DFT results

* monoclinic O8 Sr1 Ti1 V2 (space group No. 12): AK13 (remark: doubtful) average electron effective mass 1.35 m_e